[r2SCAN+rVV10] trigonal Tl₂HgBe₂F₈ (P3̄, no. 147), nonmagnetic calculation: E_f = -2.6 eV per atom
[r2SCAN+U] BeCrF6 (R-3): E_f = -2.9 eV per atom
[DFT-PBE] double perovskite Sr₂LaBiO₆: E_f = -2.4 eV per atom
[r2SCAN+rVV10] tetragonal LiNi₂FeO₄ (I4/mmm, no. 139): E_f = -1.6 eV per atom
[DFT-r2SCAN] orthorhombic LuCoSn (Pnma, no. 62): E_f = -0.4 eV per atom
[r2SCAN+U] MnO (P63/mmc): E_f = -1.9 eV per atom [measured: MnO (manganosite, Fm-3m): formation enthalpy -385.22 kJ/mol, or -1.9963 eV/atom (298 K, calorimetry)]
[DFT-r2SCAN] TaC (P63/mmc): E_f = -0.7 eV per atom [measured: TaC (Fm-3m): formation enthalpy -34 kcal/mol (298 K)]
[r2SCAN+D4] Li2Y2HgTeSe4 (P3m1): E_f = -1.5 eV per atom
[DFT-r2SCAN] monoclinic Cs₂CP₂ (C2/m, no. 12): E_f = -0.3 eV per atom
[DFT-r2SCAN] YRu2Ga2 (I4/mmm): E_f = -0.4 eV per atom
[HSE06+D3] rhombohedral yttrium iodide (YI₃) (R3̄, no. 148): E_f = -1.6 eV per atom [measured: formation enthalpy -147.4 kcal/mol (298 K)]
[r2SCAN+U] CoO2 (Pna21): E_f = -0.6 eV per atom
[DFT-r2SCAN] tetragonal NbSn₄ (P4/mmm, no. 123): E_f = 0.0 eV per atom
[r2SCAN+rVV10] monoclinic RbTaCl₆ (C2/c, no. 15): E_f = -1.9 eV per atom [measured: RbTaCl6 (phase not stated): formation enthalpy -1363.9 kJ/mol, or -1.767 eV/atom (single crystal, 298 K)]
[DFT-r2SCAN] Mg3Sb2 (P-3m1): E_f = -0.5 eV per atom [measured: formation enthalpy -313 kJ/mol (trigonal, 298 K)]
[DFT-r2SCAN] ScCu4In (F-43m): E_f = -0.3 eV per atom